Compound & Symmetry & Case & Theory & Remark & Result \\
\hline
BeP₂ (211) surface & I4₁/amd & - & DFT-r2SCAN & - & surface energy per unit area 0.99 J/m2 \\
NiO & Fm-3m & interstitial O & r²SCAN+U & - & binding energy of a single interstitial O atom -1.94 eV; relaxation volume Ω_rel of an interstitial oxygen atom 11.5 Å3; difference in total cell magnetic moment (with minus without one interstitial O atom) 0.00 μB; magnitude of the volume change on inserting one O atom 11.49 Å3 \\
ZnInGaO4 & R3m & - & DFT-r2SCAN & - & total magnetic moment per atom 0.00 μB per atom \\
HfCoAs & Pnma & - & DFT-PBEsol & - & atomic volume 14.4 Å3/atom \\
Fe3CoAl4 & P4/mmm & no spin & DFT-r2SCAN & - & calculated density 6.09 g cm⁻³; cohesive energy 4.33 eV/atom; N(E_F) 1.113 per eV per atom \\
rock-salt MgSe & Fm3̄m & - & DD-RSH-CAM with spin-orbit coupling & - & theoretical E_g^dir − E_g (DD-RSH-CAM) 0.94 eV \\
Lu₂SI₂ & R3̄m & - & r²SCAN+rVV10 & - & calculated density 7.61 g cm⁻³; ΔE vs. competing phases -23 meV per atom; cohesive energy 4.72 eV/atom; N(E_F) 0.22 per eV per atom \\
CrVSe3 & R-3 & - & r²SCAN+rVV10 & - & total magnetic moment per atom 0.40 μB per atom \\
MgCdO2 & R-3m & interstitial H & DFT-r2SCAN & may include the filling of a band & binding energy of a single interstitial H atom -1.72 eV \\
KAuO & I4/mmm & - & DFT-r2SCAN & - & calculated density 6.44 g cm⁻³; ΔE vs. competing phases -57 meV per atom; cohesive energy 3.33 eV/atom \\
AgBS₂ & I4̄2d & point defect Sb_S & the study of a defect (r²SCAN, against HSE06's band edges) & - & mid-gap defect formation energy in the most favourable chemical-potential limit 2.37 eV \\
LaCu₄Ag & Cmmm & - & DFT-r2SCAN & - & elastic shear modulus 31 GPa; elastic modulus 83 GPa \\
Ce₅Sn₃ (301) surface & I4/mcm & - & r²SCAN+rVV10 & - & surface energy per unit area 1.07 J/m2 \\
NaPd₃O₄ & Pm3̄n & - & DFT-r2SCAN & - & calculated density 7.41 g cm⁻³; ΔE vs. competing phases -55 meV per atom; cohesive energy 3.98 eV/atom; N(E_F) 0.31 per eV per atom \\
HfZr₂N₃ & P3̄m1 & - & DFT-r2SCAN & - & total magnetic moment per atom 0.00 μB per atom \\
TmCoC2 & Amm2 & - & DFT-r2SCAN & - & heat of formation -0.43 eV/atom \\
HfSi & Fm3̄m & - & DFT-r2SCAN & - & total magnetic moment per atom 0.00 μB per atom \\
RaBa(O₂)₂ & Cmmm & - & r²SCAN+rVV10 & - & calculated density 6.93 g cm⁻³; ΔE vs. competing phases 8 meV per atom; cohesive energy 4.65 eV/atom \\
PbZrO₄ & I4₁/a & - & HSE06 with spin-orbit coupling & - & theoretical VBM–CBM gap 3.00 eV \\
Mg₈Be₇SnTe₁₆ & P1 & no spin & HSEsol & - & theoretical VBM–CBM gap 1.46 eV \\
Sn3S & Pmm2 & - & r²SCAN+rVV10 & - & calculated density 6.08 g cm⁻³; ΔE vs. competing phases 107 meV per atom; cohesive energy 3.52 eV/atom; N(E_F) 0.34 per eV per atom \\
Y₁₆Rh₁₅Cd & Fm3̄m & - & DFT-r2SCAN & - & atomic volume 20.3 Å3/atom \\
Y₃InN₂ & P6₃/mmc & - & DFT (LDA) & - & total magnetic moment per atom 0.00 μB per atom \\
K₃Ca₂F₇ (110) surface & I4/mmm & - & r²SCAN+rVV10 & perhaps lowered by a distortion & surface energy per unit area 0.48 J/m2 \\